Simulation summary

Compound  Space group  Method  Result
trigonal Sc₆O  P3̄1m  r²SCAN  crystal elongation from the Wulff construction 1.11; equilibrium morphology flatness 1; percentage of total facet area from the dominant form in the equilibrium morphology 38 %; weighted surface energy γ̄ (Wulff shape) 1.276 J/m^2; E_form (5 nm NP) -0.690 eV atom⁻¹; equilibrium morphology sphericity 0.95
tetragonal ZrAg₂Si₂  I4/mmm  r²SCAN  net magnetic moment μ 0.00 μ_B/atom